[DFT-r2SCAN] Cd2MgTe3(010) surface (space group Cc, monoclinic), 13.7 Å thick film: surface energy γ = 0.32 J m⁻²
[MACE-MPA-0 (machine-learned potential)] Cu2BaP2(100) surface (space group P4/nmm, tetragonal), 8.5 Å thick film: surface energy γ = 0.60 J m⁻²
[r2SCAN+rVV10] AgYSrSSe2(110) surface (space group Cmcm, orthorhombic), 7.8 Å thick film: surface energy γ = 0.86 J m⁻²
[PET-OMat-S (machine-learned potential)] WYC2(110) surface (space group Pnma, orthorhombic), 5.8 Å thick film: surface energy γ = 2.15 J m⁻²
[DFT-PBEsol] MnCd4S4Se(100) surface (space group I-4, tetragonal), 4.6 Å thick film: surface energy γ = 0.62 J m⁻²
[DFT (LDA)] InRh3Mg2(101) surface (space group P4/mmm, tetragonal), 11.9 Å thick film (remark: doubtful: it includes the strain energy of another functional's geometry): surface energy γ = 2.05 J m⁻²
[EAM (force field)] Ti2Ag (space group I4/mmm), (100) surface, 5.8 Å film: surface energy γ = 1.37 J m⁻²
[rev-vdW-DF2] NiBa2P(11-20) surface (space group R3m, rhombohedral), 8.2 Å thick film (remark: doubtful: it includes the strain energy of another functional's geometry): surface energy γ = 0.57 J m⁻²
[WC] LaPtAuGa2 (space group P4/nmm), (110) surface, 6.6 Å film (remark: doubtful: it includes the strain energy of another functional's geometry): surface energy γ = 1.36 J m⁻²
[DFT-HSE06] PbClBr(110) surface (space group Pnma, orthorhombic), 7.8 Å thick film: surface energy γ = 0.11 J m⁻²
[r2SCAN+rVV10] Sn2Al3CoSc3(10-10) surface (space group P-62m, hexagonal), 6.0 Å thick film: surface energy γ = 1.29 J m⁻²
[HISS] Cu2NiPd(10-10) surface (space group R-3m, rhombohedral), 4.5 Å thick film (remark: doubtful: it includes the strain energy of another functional's geometry): surface energy γ = 1.38 J m⁻²
[HSEsol] CrCoAs2(100) surface (space group Pmn21, orthorhombic), 6.9 Å thick film (remark: doubtful: it includes the strain energy of another functional's geometry): surface energy γ = 1.44 J m⁻²
[DFT-r2SCAN] Ga3Al2P3Sb2 (space group R3m), (11-20) surface, 6.1 Å film: surface energy γ = 0.70 J m⁻²
[DFT-r2SCAN] AgPt2Mg6(10-10) surface (space group P-3m1, trigonal), 15.9 Å thick film: surface energy γ = 1.05 J m⁻²
[BEEF-vdW] NiPtFeMo(100) surface (space group I-4m2, tetragonal), 5.4 Å thick film (remark: doubtful: it includes the strain energy of another functional's geometry): surface energy γ = 2.46 J m⁻²
[DFT-PBEsol] In2Rh(10-10) surface (space group P-62m, hexagonal), 12.8 Å thick film: surface energy γ = 1.11 J m⁻²
[DFT-PBEsol] KMg2Cd2As3 (space group R-3m), (11-20) surface, 11.0 Å film: surface energy γ = 0.52 J m⁻²
[DFT-r2SCAN] Y6CoBr10 (space group P-1), (001) surface, 8.4 Å film: surface energy γ = 0.11 J m⁻²
[DFT-r2SCAN] Sr2MnO3Cl (space group P4/nmm), (100) surface, 5.8 Å film: surface energy γ = 0.96 J m⁻²
[DFT-PBEsol] CoMnBaP2(100) surface (space group I-4m2, tetragonal), 3.8 Å thick film: surface energy γ = 1.44 J m⁻²
[DFT-PBEsol] Zn2SrAs2(100) surface (space group I4/mmm, tetragonal), 8.0 Å thick film: surface energy γ = 0.81 J m⁻²
[DFT-r2SCAN] RhLaPF(100) surface (space group P4/nmm, tetragonal), 5.8 Å thick film: surface energy γ = 1.27 J m⁻²
[HISS+SOC] UNa4O5(001) surface (space group I4/m, tetragonal), 4.6 Å thick film (remark: doubtful: it includes the strain energy of another functional's geometry): surface energy γ = 0.55 J m⁻²